First-principles data

Crystal & Case & Method & Remark & Result \\
\hline
the gas-phase ion-pair formation e⁻ + B(SH)2 → B(SH)⁺ + SH⁻ + e⁻ & - & B2GP-PLYP-D3(BJ)//ωB97X-D3(BJ) & not checked against measurements & thermochemical onset at 0 K 10.29 eV \\
alpha-aluminium oxide & aluminum-site magnesium next to the oxygen vacancy, charge 0, spin 1/2, about C1 symmetry, nucleus: O with 4 Al at 1.87 to 1.99 Å, 1.94 Å from the atom with the most spin & DD-PBE0 on HSE06 geometries & - & ¹⁷O hyperfine coupling (A$_{xx}$ + A$_{yy}$ + A$_{zz}$)/3 -18.9 MHz; A$_{dip}$(¹⁷O) (A∥ = A$_{iso}$ + 2A_dip) -4.47 MHz; ¹⁷O quadrupolar coupling constant C$_{Q}$ 1.88 MHz; atomic spin population (Voronoi partitioning) 0.035 electrons \\
gas-phase reaction CHBr3 → CHBr2 + Br & - & CCSD(T)//PBE0-D3(BJ) & - & reaction enthalpy for bond cleavage at 298 K 249.4 kJ mol⁻¹ \\
4H-silicon carbide & vacancy-mediated antimony diffusion on the silicon sublattice, path: the lowest for long-range travel within one plane, charge +1 & GGA-PBEsol & a rival form or path lies close; the supercell may bias an open shell's anisotropy; not checked against measurements & lowest principal component of the activation elastic dipole tensor, transition state minus the orientation average of the ground state (positive if the crystal expands) 3.5 eV; ΔP$_{2}$ (ΔP$_{1}$ ≤ ΔP$_{2}$ ≤ ΔP$_{3}$), principal values of the saddle-point elastic dipole minus the orientation-averaged ground-state dipole, positive = expansive 8.8 eV; ΔP$_{max}$, largest principal elastic dipole of the transition state after subtracting the orientation-averaged ground-state dipole (positive for dilatation of the crystal) 32.0 eV \\
bare Ru(0001) & C atom (in CO; bonded to O, and to 3 Ru of the surface; one of 2 alike) of reacted Cr(CO)6 (split into C4CrO4 (on Ru) and 2 × CO (on Ru)), coverage 0.99 per nm² & PBEsol ΔSCF on r²SCAN+rVV10 geometries & not checked against measurements; other products may be lower & C 1s BE shift (adsorbate-free surface WF added, ref. C bound to O and Cr in Cr(CO)$_{6}$ gas) -3.21 eV \\
free-standing (101)-oriented film of polar orthorhombic HfO$_{2}$ (Pmn21, 6 cation layers thick) & bare slab, face polarity assigned from the unrelaxed cut, indices in the 3.4 × 5.1 × 3.8 Å basis & PBEsol in Quantum ESPRESSO on r²SCAN+rVV10 geometries & not checked against measurements; the film left that phase as it relaxed, and what it became depends on the search & surface excess energy per unit area relative to the parent crystal, averaged over both sides 1.250 J/m2 \\
aqueous-phase conversion of [CrO$_{2}$(O$_{2}$)(OH)]⁻ to [CrO$_{3}$(O$_{2}$)]²⁻ with release of H⁺ & ligand, in any protonation state: peroxide & ωB97M-V/SMD//B3LYP-D4 with 12 explicit outer waters plus a DLPNO-CCSD(T) correction found without them & the same calculation in ωB97M-V/SMD missed its lab check; the method's mean absolute error on like measurements is 1.9 log units; a large T1 diagnostic & pKa (25 °C) 15.0 \\
H_i in a-In-Ga-Zn-O (In:Ga:Zn = 1:2:1) & S8 (171-atom structural model) & HISS & a learned potential made the glass; not checked against measurements & charge transition level ε(+1/-1) below the CBM using the lowest-energy site of each charge state (-1 state restricted to the hydride) -0.09 eV; (+1/-1) charge transition level below the conduction band minimum, between the most stable site of each charge state 0.16 eV \\
α-AlF3(01-12) at its sixfold site & ligand transfer F* + Hhfac → hfac* + HF, which hands hfac to a top Al atom (originally bonded to 6 F), 1.92 nm² cell & rev-vdW-DF2//r²SCAN+rVV10 & not checked against measurements & reactant adsorption energy before reaction (negative means binding) -1.52 eV; reaction energy from the separated reactants to the separated products -0.74 eV; ΔE from separated reactants to adsorbed products, prior to desorption -1.71 eV; ΔE$_{des}$ of the gaseous product 0.97 eV; overall reaction energy for the lowest-energy surface structure found, separated reactants to separated products -0.86 eV \\
cubic indium sesquioxide & indium-site calcium, charge 0, spin 1/2, on the In site with 6 O at a mean 2.18 Å, about C1 symmetry, nucleus: O with 4 In at 2.12 to 2.25 Å, 2.71 Å from the atom with the most spin & HSE & a lower, rearranged state exists & ¹⁷O principal hyperfine coupling constant (smallest in magnitude) 7.64 MHz; ¹⁷O principal hyperfine coupling constant (middle by magnitude) 8.12 MHz; ¹⁷O HFC principal value A$_{ii}$ (greatest in magnitude) -40.0 MHz; core-polarisation term of the isotropic ¹⁷O HFCC 13.7 MHz \\
amorphous phase of In-Ga-Zn-O with 1:3:2 cation stoichiometry & O atom (of a hydroxyl; neighbours Zn at 1.94 Å (which has 4 O), Zn at 1.98 Å (4 O), Zn at 2.16 Å (4 O); H at 0.998 Å; 1.0 Å from the defect) at interstitial H (charge +1; as a hydroxyl; nearest metals Zn at 2.2 Å, Zn at 2.4 Å, Ga at 2.4 Å, Zn at 2.5 Å and Zn at 2.5 Å) & r²SCAN & such values missed their lab check; a learned potential made the glass; the sign means little, as η is near 1 & ¹⁷O QCC (C_Q) -3.80 MHz; EFG asymmetry parameter η 0.94 \\
the reaction PH3* → PH2* + H* on Mo(110) & - & rev-vdW-DF2 & this method missed its lab check; no saddle, as the path falls straight to the products; a reactant or product has no intact minimum; further bonds break past the saddle & E$_{max}$(proposed path) − E(gas-phase reactant) -1.69 eV \\
the gas-phase abstraction Mo((CH3)3CN)2(N(CH3)2)2 + H → Mo(CH3C(CH2)(CH3)N)((CH3)3CN)(N(CH3)2)2 + H2 & - & PW6B95-D3(BJ)//ωB97X-D3(BJ) & the same calculation in ωB97M-V missed its lab check on transition metals' reaction enthalpies; a species has a lower, rearranged form & heat of reaction ΔH at 298 K -5.3 kJ mol⁻¹ \\
OH-terminated disordered RuO$_{2}$ layer on Ru(0001) at 3.8 OH/nm², modelling native ruthenium oxide & MoF6 adsorbed, surface cell area 1.57 nm², p = 10 Pa & transition-state theory on optB88-vdW//r²SCAN+rVV10 & not checked against measurements; a structure isn't fully relaxed; its electronic state is in doubt; one patch of a glass that a learned potential made; the reference surface relaxed to a lower form & base-10 logarithm of the equilibrium fractional coverage of the intact adsorbate at 250 °C, without reactions -1.0 \\
the Σ3 (110)/(114)[1-10] asymmetric tilt grain boundary in diamond-cubic Ge & - & GGA-PBEsol & not checked against measurements; may depend on the cell's size & W$_{sep}$ (work of separation) 1.74 J/m2 \\
gaseous WCl3⁻ & quintet, anion of: tungsten trichloride & B2GP-PLYP-D3(BJ)//ωB97X-D3(BJ) & the triplet is spin-contaminated, so the true gap may differ much & E$_{el}$(S = 1) − E$_{el}$(S = 2) 0.47 eV \\